Q: What does r2SCAN+rVV10 give for a supported Ru_6 cluster on bare NiAl(110) (minimum-energy piled-up or vertical arrangement) (remark: its magnetic state differs between methods)?
A: The d$_{min}$(Ru-Ru) in the cluster is 2.47 Å, the nearest-neighbor distance to a surface Al atom is 2.36 Å, the Bader charge transfer from the cluster to the support (positive when the cluster loses electrons) is -2.26 e, the net Hirshfeld spin moment of the cluster is 9.2 μ_B and the cluster–substrate binding energy excluding the relaxation of the detached cluster (positive = bound) is 13.58 eV.

Task: estimate the r2SCAN+rVV10 result for ruthenium cluster containing 6 atoms, supported on copper(100) (most stable of the structures adsorbed flat).
Answer: d$_{min}$(Ru-Ru) in the cluster 2.35 Å, nearest-neighbor distance to a surface Cu atom 2.52 Å, Bader charge transfer from the cluster to the support (positive when the cluster loses electrons) -0.33 e, net Hirshfeld spin moment of the cluster 1.1 μ_B and cluster–substrate binding energy excluding the relaxation of the detached cluster (positive = bound) 14.62 eV

Q: What does r2SCAN+rVV10 give for ruthenium cluster containing 5 atoms, supported on molybdenum(110) (most stable of the structures adsorbed flat)?
A: The d$_{min}$(Ru-Ru) in the cluster is 2.80 Å, the nearest-neighbor distance to a surface Mo atom is 2.35 Å, the Bader charge transfer from the cluster to the support (positive when the cluster loses electrons) is -2.71 e, the net Hirshfeld spin moment of the cluster is 0.0 μ_B and the cluster–substrate binding energy excluding the relaxation of the detached cluster (positive = bound) is 25.72 eV.

Q: What does RPBE give for a 3-atom Ru cluster on Co(0001) (lowest flat-lying form) (remark: its magnetic state differs between methods)?
A: The d$_{min}$(Ru-Ru) in the cluster is 2.51 Å, the nearest-neighbor distance to a surface Co atom is 2.34 Å, the Bader charge transfer from the cluster to the support (positive when the cluster loses electrons) is -0.26 e, the net Hirshfeld spin moment of the cluster is 4.2 μ_B and the cluster–substrate binding energy excluding the relaxation of the detached cluster (positive = bound) is 7.04 eV.

Task: estimate the r2SCAN+rVV10 result for a supported Ru_4 cluster on bare GaN(10$\bar{1}$0) (minimum-energy piled-up or vertical arrangement).
Answer: d$_{min}$(Ru-Ru) in the cluster 2.24 Å, nearest-neighbor distance to a surface N atom 2.16 Å, Bader charge transfer from the cluster to the support (positive when the cluster loses electrons) 0.47 e, net Hirshfeld spin moment of the cluster 6.1 μ_B and cluster–substrate binding energy excluding the relaxation of the detached cluster (positive = bound) 7.29 eV

Q: What does r2SCAN+rVV10 give for a cluster of 2 Ru atoms on a single layer of 1T-SnS$_{2}$ (most stable of the structures adsorbed flat) (remark: its magnetic state differs between methods)?
A: The d$_{min}$(Ru-Ru) in the cluster is 2.46 Å, the nearest-neighbor distance to a surface S atom is 2.27 Å, the Bader charge transfer from the cluster to the support (positive when the cluster loses electrons) is 0.88 e, the net Hirshfeld spin moment of the cluster is 3.3 μ_B and the cluster–substrate binding energy excluding the relaxation of the detached cluster (positive = bound) is 4.33 eV.

Task: estimate the PBEsol result for a supported Ru_2 cluster on bare RuO$_{2}$(110) (most stable of the structures adsorbed flat) (remark: the slab's magnetism may be an artefact).
Answer: d$_{min}$(Ru-Ru) in the cluster 2.41 Å, nearest-neighbor distance to a surface O atom 1.90 Å, Bader charge transfer from the cluster to the support (positive when the cluster loses electrons) 1.31 e, net Hirshfeld spin moment of the cluster 0.0 μ_B and cluster–substrate binding energy excluding the relaxation of the detached cluster (positive = bound) 7.10 eV

Q: What does r2SCAN+rVV10 give for Ru_6 cluster on α-cristobalite SiO$_{2}$(101) functionalized with F at 4.9 per nm² (minimum-energy piled-up or vertical arrangement)?
A: The d$_{min}$(Ru-Ru) in the cluster is 2.21 Å, the nearest-neighbor distance to a surface O atom is 2.11 Å, the Bader charge transfer from the cluster to the support (positive when the cluster loses electrons) is 0.47 e, the net Hirshfeld spin moment of the cluster is 3.9 μ_B and the cluster–substrate binding energy excluding the relaxation of the detached cluster (positive = bound) is 1.90 eV.

Q: What does r2SCAN+rVV10 give for a supported Ru_4 cluster on bare MgO(100) (minimum-energy piled-up or vertical arrangement)?
A: The d$_{min}$(Ru-Ru) in the cluster is 2.42 Å, the nearest-neighbor distance to a surface O atom is 2.10 Å, the Bader charge transfer from the cluster to the support (positive when the cluster loses electrons) is -0.40 e, the net Hirshfeld spin moment of the cluster is 9.3 μ_B and the cluster–substrate binding energy excluding the relaxation of the detached cluster (positive = bound) is 3.73 eV.

Task: estimate the PBEsol result for ruthenium cluster containing 5 atoms, supported on rhodium(111) (minimum-energy piled-up or vertical arrangement).
Answer: d$_{min}$(Ru-Ru) in the cluster 2.38 Å, nearest-neighbor distance to a surface Rh atom 2.47 Å, Bader charge transfer from the cluster to the support (positive when the cluster loses electrons) 0.57 e, net Hirshfeld spin moment of the cluster 1.0 μ_B and cluster–substrate binding energy excluding the relaxation of the detached cluster (positive = bound) 12.25 eV

Task: estimate the r2SCAN+rVV10 result for a supported Ru_6 cluster on bare TiC(100) (minimum-energy piled-up or vertical arrangement).
Answer: d$_{min}$(Ru-Ru) in the cluster 2.40 Å, nearest-neighbor distance to a surface C atom 1.92 Å, Bader charge transfer from the cluster to the support (positive when the cluster loses electrons) -0.23 e, net Hirshfeld spin moment of the cluster 5.4 μ_B and cluster–substrate binding energy excluding the relaxation of the detached cluster (positive = bound) 14.14 eV

Task: estimate the r2SCAN+rVV10 result for 6-atom Ru nucleus on a substrate-free MoS$_{2}$ monolayer with one S vacancy for every 16 top S sites (most stable of the structures adsorbed flat) (remark: the flat form isn't level).
Answer: d$_{min}$(Ru-Ru) in the cluster 2.29 Å, nearest-neighbor distance to a surface S atom 2.20 Å, Bader charge transfer from the cluster to the support (positive when the cluster loses electrons) 0.85 e, net Hirshfeld spin moment of the cluster 1.9 μ_B and cluster–substrate binding energy excluding the relaxation of the detached cluster (positive = bound) 8.26 eV

Q: What does PBEsol give for a 5-atom Ru cluster on bare tetragonal W2N(001), of the β-Mo2N type (lowest flat-lying form) (remark: the surface is metastable, as it has a lower form)?
A: The d$_{min}$(Ru-Ru) in the cluster is 2.70 Å, the nearest-neighbor distance to a surface N atom is 1.90 Å, the Bader charge transfer from the cluster to the support (positive when the cluster loses electrons) is -2.37 e, the net Hirshfeld spin moment of the cluster is 0.0 μ_B and the cluster–substrate binding energy excluding the relaxation of the detached cluster (positive = bound) is 25.93 eV.

Q: What does r2SCAN+rVV10 give for a 3-atom Ru cluster adsorbed on H-passivated Ge(100)-2×1, one H bonded to every dimer atom (most stable structure found, including reactions with the surface) (remark: it reacts with the surface, and a lower structure may well be missing)?
A: The d$_{min}$(Ru-Ru) in the cluster is 2.74 Å, the nearest-neighbor distance to a surface H atom is 1.57 Å, the Bader charge transfer from the cluster to the support (positive when the cluster loses electrons) is -0.13 e, the net Hirshfeld spin moment of the cluster is 0.0 μ_B and the cluster–substrate binding energy excluding the relaxation of the detached cluster (positive = bound) is 10.12 eV.

Task: estimate the r2SCAN+rVV10 result for a 6-atom ruthenium nucleus on the clean α-Al$_{2}$O$_{3}$(0001) surface (most stable of the structures adsorbed flat) (remark: the flat form isn't level).
Answer: d$_{min}$(Ru-Ru) in the cluster 2.32 Å, nearest-neighbor distance to a surface O atom 2.10 Å, Bader charge transfer from the cluster to the support (positive when the cluster loses electrons) -0.27 e, net Hirshfeld spin moment of the cluster 7.8 μ_B and cluster–substrate binding energy excluding the relaxation of the detached cluster (positive = bound) 7.99 eV

Q: What does r2SCAN+rVV10 give for 6-atom Ru cluster on CH$_{3}$-covered Si(111) with full coverage of one CH$_{3}$ on each top-layer Si atom (minimum-energy piled-up or vertical arrangement)?
A: The d$_{min}$(Ru-Ru) in the cluster is 2.24 Å, the nearest-neighbor distance to a surface H atom is 2.04 Å, the Bader charge transfer from the cluster to the support (positive when the cluster loses electrons) is 0.14 e, the net Hirshfeld spin moment of the cluster is 3.9 μ_B and the cluster–substrate binding energy excluding the relaxation of the detached cluster (positive = bound) is 1.66 eV.